DFT results

## gaseous C2Cl4⁺, doublet, cation of: tetrachloroethylene
ωB97X-D3(BJ) results
net charge on each Cl atom from Hirshfeld population analysis: 0.22 e
net charge on each C atom from Hirshfeld population analysis: 0.06 e
Hirshfeld spin density on each chlorine atom: 0.13
Hirshfeld spin density on each carbon atom: 0.24